Calculated properties

| compound | space group | system | method | remark | formation energy with Fermi level in mid gap [eV] |
|---|---|---|---|---|---|
| ordered Ba1.5Ca0.5Si | #72 | Ca self-interstitial, in the growth limit that most favours this defect | r2SCAN with HSE06 band edges | further charges may be stable | 0.74 |
| ordered CuGa0.5Al0.5SeS | #5 | Se vacancy, in the growth limit that most favours this defect | r2SCAN with HSE06 band edges | - | 2.12 |
| Al2Ca4O11Si2 | #5 | O vacancy, Wyckoff 4c, x = 0.22, y = 0.23, z = 0.99, in the chemical potential limit that most favors the defect | r2SCAN with HSE06 band edges | further charges may be stable | 0.94 |
| ordered Hg0.25Cd0.75Te | #115 | Cd-site Li, 1d site at (0, 0, 0.5), at the chemical potential limit giving the lowest defect formation energy | r2SCAN+rVV10 with HSE06 band edges | - | 0.23 |
| Cu2HfSe3 | #12 | Se-site F, 4i site at (0.42, 0, 0.65), under the growth conditions most favorable for the defect | r2SCAN with HSE06 band edges | - | 1.63 |
| Ba2ScO3F | I4mm | O vacancy, site 4b at 0 0.5 0.14, in the growth that favours it most | r2SCAN with HSE06 band edges | further charges may be stable | -0.57 |
| Rb2Hg3S4 | Ibam | Hg on S's site, in the growth that favours it most | r2SCAN+rVV10 with HSE06 band edges | further charges may be stable | 1.11 |
| AsMgPSn | #24 | As vacancy, in the growth limit that most favours this defect | r2SCAN+rVV10 with HSE06 band edges | - | 1.87 |